TlBC4N4 (I41/a)
functional: hybrid DFT (HSE06)
calculated direct band gap: 6.26 eV
calculated E_gap with SO coupling: 5.94 eV

Rb5As2Br2 (Cmce)
functional: hybrid DFT (HSE06)
calculated direct band gap: 0.70 eV